DFT results

Q: What does GFN1-xTB (tight binding) give for cubic Pb4TeSe3 (space group Pm-3m) (-3.6% uniaxial deformation along [111], cell otherwise fixed)?
A: The lowest optical phonon at the zone centre (negative if imaginary) is -45.93 cm⁻¹.

Task: estimate the EAM (force field) result for tetragonal Pt2CuAl (space group P4/mmm) (+3.6% uniaxial strain parallel to [001]) (remark: doubtful: it relaxed to a cell whose proportions differ from the given one's by over 8%).
Answer: lowest optical phonon at the zone centre (negative if imaginary) 90.39 cm⁻¹

Q: What does r²SCAN give for tetragonal In2GaSb3 (space group I-4m2)?
A: The lowest optical phonon at the zone centre (negative if imaginary) is 41.29 cm⁻¹.

Task: estimate the PBE result for hexagonal dihafnium sulfide (space group P63/mmc) (pressurized to 12 GPa).
Answer: lowest optical phonon at the zone centre (negative if imaginary) 79.25 cm⁻¹

Q: What does EAM (force field) give for hcp metallic silver?
A: The lowest optical phonon at the zone centre (negative if imaginary) is 73.78 cm⁻¹.

Task: estimate the LDA result for t-hafnium dioxide.
Answer: lowest optical phonon at the zone centre (negative if imaginary) 103.0 cm⁻¹, mean electronic relative permittivity 5.219, long-wavelength refractive index (mean over directions) 2.284 and birefringence (extraordinary less ordinary index) -0.104
In the lab, HfO2 (phase not stated) shows an electronic permittivity of 4 (from refractive index squared) and a refractive index of 1.95 (infrared).

Q: What does PBEsol give for Sn2GeSiO8 (space group Cmmm) (-1.2% uniaxial strain along [001])?
A: The lowest optical phonon at the zone centre (negative if imaginary) is 121.1 cm⁻¹, the mean electronic relative permittivity is 4.312 and the long-wavelength refractive index (mean over directions) is 2.076.

Q: What does PET-MAD-S 1.6 (machine-learned potential) give for tetragonal Nb2Mo3 (space group I4/mmm)?
A: The lowest optical phonon at the zone centre (negative if imaginary) is 101.4 cm⁻¹.